Task: estimate the r2SCAN result for zirconium-site lanthanum in zircon-type ZrSiO4 (net spin 1 μB at charge 0 and 0 μB at charge -1) (remark: depends on the cell's size; less sure for a partly filled level; this method missed its lab check).
Answer: acceptor level (-/0) above E_v 0.10 eV and acceptor level (-/0) below E_c 5.14 eV

Q: What does HSE06 give for sulfur-site germanium in 3R-MoS2 (on the 3a site with 3 Mo neighbours at a mean 2.40 Å) (remark: not converged with the cell's size)?
A: The acceptor level (-/0) above E_v is 0.11 eV.

Q: What does r2SCAN give for a vacant oxygen site complexed with a vacant oxygen site in m-HfO2 (on the O site with 4 Hf neighbours at a mean 2.20 Å and the O site with 4 Hf neighbours at a mean 2.20 Å, net spin 0 μB at charge 0 and 1 μB at charge -1, in a metastable form at charge 0) (remark: this method missed its lab check)?
A: The acceptor level (-/0) above E_v is 4.02 eV and the acceptor level (-/0) below E_c is 0.56 eV.

Task: estimate the HSE06 on r2SCAN geometries result for a single Fe atom inserted into an amorphous SiN:H network with 20 at.% H (mean over cells' lowest sites) (remark: not checked against measurements; the glass is a bond-switching model; this method may prefer other sites; the guest binds to a flaw of the glass in some cells).
Answer: acceptor level (-/0) above E_v 3.64 eV